Compound  Space group  System  Theory  Remark  Result  experiment
InGaAlP3  P3m1  Cd substituting for In, under +1% of biaxial strain in the (0001) plane (on the ordered crystal's own axes), 1 in 4  r2SCAN+D4  -  energy of substitution 1.16 eV  -
(110)-oriented Mo5As4 surface  I4/m  20.3 Å film  PET-OMat-S (machine-learned potential)  -  specific surface energy 0.84 J/m2  -
Ge3Si  P63mc  (10-10) surface, 6.8 Å film, hydrogen-capped  DFT-LDA  -  VBM depth below vacuum 4.67 eV  -
VS2  P-3m1  -  DFT-LDA  doubtful: it includes the strain energy of another functional's geometry  formation energy per atom -1.07 eV atom⁻¹  -
(11-20)-oriented GaAgNBr surface  R3m  8.3 Å film  HSE  -  calculated energy gap 1.68 eV  -
matlockite-type bismuth oxide iodide  -  2D sheet, 2 layers  rev-vdW-DF2  -  me* 0.18 m₀  -
(11-20)-oriented hcp yttrium surface  P6_3/mmc  10.8 Å film  GGA-PBEsol  -  N(E) within ~0.2 eV of EF 1.939 states/eV per atom  -
(100)-oriented lithium nickel oxide surface  C2/m  7.1 Å film  GGA-PBEsol  -  work function Φ 6.45 eV  -
YCI  -  neutral I vacancy in a sheet, 24-atom cell, from the pure elements  GGA-PBE  doubtful: it includes the strain energy of another functional's geometry  formation energy E_f 2.62 eV  -
berndtite (tin disulfide)  P-3m1  2D sheet, 1 layer  HSE  -  calculated energy gap 2.42 eV  SnS2 (P-3m1): band gap = 2.27 eV (monolayer)
Al2Zn3Pt3  Pm  Pb atom occupying an Al lattice site (12-fold site), 1 in 8  GGA-PBEsol  -  energy of substitution 2.85 eV  -
Zr3NbC4  R-3m  neutral Nb-on-Zr antisite (site 2 of 2), 32-atom cell, from the pure elements  PET-OMAD-S (machine-learned potential)  -  formation energy E_f 0.30 eV  -
Ca2Au2Pb  P4/mbm  (100) surface, 3.9 Å film  DFT-LDA  -  work function Φ 3.53 eV  -
thallium(III) fluoride  R-3c  -  GGA-PBE  -  average high-frequency dielectric constant 3.032; polarization-averaged long-wavelength refractive index 1.741  -
Sb4S3Te3  Cm  (010) surface, 4.1 Å film  SevenNet-l3i5 (machine-learned potential)  -  specific surface energy 0.07 J/m2  -
Ta2ReRu  Fm-3m  -  GGA-PBE  -  N(E) within ~0.2 eV of EF 0.669 states/eV per atom; average vF 4.481 10⁵ m/s  -
willemite-II Si3N4  I-43d  O substituting for N, 1 in 16  GGA-PBE  doubtful  net magnetic moment of the simulation cell (spin only) 0.196 μ_B; largest atomic spin magnetic moment 0.012 μ_B  -
Cr2AlB2  Cmmm  Ga substituting for Al, under +1% of biaxial strain in the (100) plane (on the ordered crystal's own axes), 1 in 5  GGA-PBE  -  N(E) within ~0.4 eV of EF 0.533 states/eV per atom  -
Sc4YN5  Immm  Ti atom occupying a Sc lattice site (site 1 of 2), 25% Ti  GGA-PBE  -  calculated HOMO-LUMO energy gap ΔEHL 0.000 eV  -
(010)-oriented TiSi2-type titanium digermanide surface  -  8.5 Å film  vdW-DF2  -  N(E) within ~0.2 eV of EF 0.581 states/eV per atom  -
(001)-oriented FeKCl3 surface  Pnma  7.1 Å film  GGA-PBEsol  -  specific surface energy 0.25 J/m2  -
(11-20)-oriented ordered In0.2Ga0.6Al0.2P surface  R3m  3.9 Å film  r²SCAN  -  CBM depth below vacuum 3.63 eV  -
SnNbS3Se  P3m1  W atom occupying a Nb lattice site, 1 in 4  rev-vdW-DF2  -  N(E) within ~0.4 eV of EF 0.324 states/eV per atom  -
Si2GeO6  C222  -  GGA-PBEsol  -  D_calc 2.790 g cm⁻³; average nearest-neighbor distance 1.640 Å; a-axis lattice constant 5.172 Å; cell length b 9.083 Å; cell length c 5.695 Å; average bond length from Si to its 4 closest atoms 1.626 Å  -
Al3Ga2InP6  P31m  -  GGA-PBE  -  mean atomic volume 21.7 A^3/atom  -
Mo3TaS8  P-6m2  neutral interstitial H, 36-atom cell, from the pure elements  PBE+D3(BJ)  -  formation energy E_f 1.32 eV  -
SnGe2Si9  P31m  -  GGA-PBEsol  -  mean atomic volume 21.4 A^3/atom  -
Sn2NbS6  P-3m1  Se atom occupying a S lattice site (site 1 of 3), 1 in 24  rVV10  -  N(E) within ~0.4 eV of EF 0.263 states/eV per atom  -
YAlO3  R-3c  (11-20) surface, 10.5 Å film  GGA-PBEsol  -  average nearest-neighbor distance 1.930 Å; z_max − z_min of the slab's atomic positions 9.758 Å; minimum distance between any two atoms 1.815 Å  -
α-lithium aluminum oxide  -  -  GGA-PBEsol  -  calculated energy gap 6.03 eV  -
SnSi2Ge3  P3m1  P atom occupying a Ge lattice site (next to 1 Ge and 3 Sn), 1 in 12  DFT-LDA  doubtful  N(E) within ~0.4 eV of EF 0.156 states/eV per atom  -
BiSbSTe2  R3m  sheet, 3 layers  r2SCAN+D3(BJ)  doubtful  VBM depth below vacuum 4.05 eV  -